{"formula": "Ir5Ta4P5", "sg": "No. 82", "case": "at p = 2 GPa", "xc": "DFT-HSE06", "volumetric strain [%]": -0.991}
{"formula": "chalcopyrite CuBSe2", "sg": "I-42d", "case": "at 3 GPa", "xc": "DFT-HSE06", "volumetric strain [%]": -2.941}